## wurtzite indium arsenide (P63mc, hexagonal), +6.75% shear, axes [0001] and [1-100]
r2SCAN0 results
E_strained − E_unstrained: 11.15 meV/atom
shear stress τ: 1.930 GPa

## RbIBr2 (R-3m), +1.2% uniaxial strain along [0001]
MS1 results
E_strained − E_unstrained: 0.237 meV/atom
tension-positive uniaxial stress: 0.103 GPa

## delta-Pd2Al3, -1% uniaxial deformation along [1-100]
MEAM (force field) results
E_strained − E_unstrained: 0.460 meV/atom
tension-positive uniaxial stress: -0.985 GPa

## Y4Si5Ge (C2/m, monoclinic), uniaxial strain ∥ [001]: +1%, transverse dimensions constant
MACE-MPA-0 (machine-learned potential) results
E_strained − E_unstrained: 0.840 meV/atom
tension-positive uniaxial stress: 1.300 GPa

## Li4Sr4Bi3Sb (I4mm, tetragonal), -0.75% uniaxial deformation along [100]
GGA-PBEsol results
E_strained − E_unstrained: 0.308 meV/atom
tension-positive uniaxial stress: -0.472 GPa

## Sn3Ge3Se5Te (P4mm), +1.6% biaxial strain in the (001) plane, other dimensions held
r²SCAN results
E_strained − E_unstrained: 5.318 meV/atom
⟨σ_∥⟩ (tension positive): 2.053 GPa

## Sc2InS (R3m, rhombohedral), +3.38% shear, axes [0001] and [1-100]
MACE-MPA-0 (machine-learned potential) results
E_strained − E_unstrained: 3.499 meV/atom
shear stress τ: 1.580 GPa

## FeRh3Al2 (P4/mmm), -2.4% biaxial strain in the (001) plane
PET-OMat-S (machine-learned potential) results
E_strained − E_unstrained: 10.86 meV/atom
⟨σ_∥⟩ (tension positive): -4.999 GPa

## BaAgBi (P63/mmc, hexagonal), -3% equibiaxial strain in (11-20)
GGA-PBEsol results
E_strained − E_unstrained: 14.46 meV/atom
⟨σ_∥⟩ (tension positive): -2.498 GPa

## Co2B (dicobalt boride) (I4/mcm, tetragonal), +2.4% equibiaxial strain in (001)
PET-OMat-S (machine-learned potential) results
E_strained − E_unstrained: 12.94 meV/atom
⟨σ_∥⟩ (tension positive): 9.607 GPa

## brownmillerite Sr2In2O5, -1.5% uniaxial deformation along [010]
GGA-PBEsol results
E_strained − E_unstrained: 1.441 meV/atom
tension-positive uniaxial stress: -1.852 GPa

## Pt2Al3 (P-3m1, trigonal), -1% uniaxial deformation along [11-20]
PET-MAD-S 1.6 (machine-learned potential) results
E_strained − E_unstrained: 0.930 meV/atom
tension-positive uniaxial stress: -1.853 GPa

## α-tantalum hemicarbide (P-3m1, trigonal), +3% equibiaxial strain in (11-20)
PET-OMat-S (machine-learned potential) results
E_strained − E_unstrained: 36.14 meV/atom
⟨σ_∥⟩ (tension positive): 13.19 GPa

## Sb4S3 (R-3m, rhombohedral), +1% equibiaxial strain in (0001)
LDA results
E_strained − E_unstrained: 1.520 meV/atom
⟨σ_∥⟩ (tension positive): 0.964 GPa

## NbPt3 (I4/mmm, tetragonal), +2.4% equibiaxial strain in (001)
CHGNet 0.3.0 (machine-learned potential) results
E_strained − E_unstrained: 4.688 meV/atom
⟨σ_∥⟩ (tension positive): 2.209 GPa

## Mg3ZnO4 (Pmmm, orthorhombic), -1% equibiaxial strain in (100)
PET-OMat-S+D3(BJ) (machine-learned potential) results
E_strained − E_unstrained: 2.263 meV/atom
⟨σ_∥⟩ (tension positive): -3.835 GPa

## Mn16SnGe (C2/m, monoclinic), +3.6% uniaxial deformation along [010]
HSE results
E_strained − E_unstrained: 7.646 meV/atom
tension-positive uniaxial stress: 5.740 GPa

## ZrSnPtSe6 (P3m1, trigonal), +1% equibiaxial strain in (0001)
r2SCAN+D3(BJ) results
E_strained − E_unstrained: 2.285 meV/atom
⟨σ_∥⟩ (tension positive): 1.468 GPa

## BaSi7P10 (P1, triclinic), +0.8% equibiaxial strain in (001)
PET-OMat-S (machine-learned potential) results
E_strained − E_unstrained: 1.033 meV/atom
⟨σ_∥⟩ (tension positive): 0.974 GPa

## Ge2SeTe, sheet, +3% uniaxial strain along a shortest lattice vector, other dimensions held
LDA results
E_strained − E_unstrained: 6.172 meV/atom
in-plane uniaxial stress (+ tensile, − compressive): 1.601 N/m

## Ta2Ir5RuGe4 (I4/mmm), +2.4% biaxial strain in the (001) plane
PET-MAD-S 1.6 (machine-learned potential) results
E_strained − E_unstrained: 16.42 meV/atom
⟨σ_∥⟩ (tension positive): 7.121 GPa

## BaLi4Sb2 (R-3m, rhombohedral), +2.25% shear, axes [0001] and [11-20]
PBEsol+D3(BJ) results
E_strained − E_unstrained: 0.489 meV/atom
shear stress τ: 0.440 GPa

## C10H10F6ClN2P (C2/m, monoclinic), +1.5% shear, axes [100] and [010]
r2SCAN+rVV10 results
E_strained − E_unstrained: 0.009 meV/atom
shear stress τ: 0.022 GPa

## Ca3GeO5 (P-43m), -0.5% biaxial strain in the (001) plane
GGA-PBEsol results
E_strained − E_unstrained: 0.230 meV/atom
⟨σ_∥⟩ (tension positive): -0.443 GPa

## tetragonal WO3 (P4/ncc), +2.4% uniaxial strain along [100]
SevenNet-l3i5 (machine-learned potential) results
E_strained − E_unstrained: 3.749 meV/atom
tension-positive uniaxial stress: 3.954 GPa

## CsGaTe2 (Ama2, orthorhombic), +2.25% shear, axes [100] and [001]
PET-MAD-S 1.6 (machine-learned potential) results
E_strained − E_unstrained: 0.159 meV/atom
shear stress τ: 0.040 GPa

## 4H-ZnS (P63mc), -1% uniaxial strain along [1-100]
PET-MAD-S 1.6 (machine-learned potential) results
E_strained − E_unstrained: 0.564 meV/atom
tension-positive uniaxial stress: -0.911 GPa

## TiAlO3 (Pnma), +3% uniaxial strain along [010]
SevenNet-0 (machine-learned potential) results
E_strained − E_unstrained: 3.242 meV/atom
tension-positive uniaxial stress: 3.600 GPa

## CoNi2 (C2/m, monoclinic), -1% uniaxial deformation along [010]
PET-OMat-S (machine-learned potential) results
E_strained − E_unstrained: 0.511 meV/atom
tension-positive uniaxial stress: -1.536 GPa

## TaNbO5 (Pm, monoclinic), +0.8% equibiaxial strain in (001)
LDA results
E_strained − E_unstrained: 2.531 meV/atom
⟨σ_∥⟩ (tension positive): 3.795 GPa

## Rb2GeClBr5 (I4mm), +1.6% biaxial strain in the (001) plane
PET-MAD-S 1.6 (machine-learned potential) results
E_strained − E_unstrained: 0.759 meV/atom
⟨σ_∥⟩ (tension positive): 0.239 GPa

## Ti6CoS2 (P-62m, hexagonal), +5.4% shear, axes [0001] and [1-100]
SevenNet-l3i5 (machine-learned potential) results
E_strained − E_unstrained: 7.785 meV/atom
shear stress τ: 3.209 GPa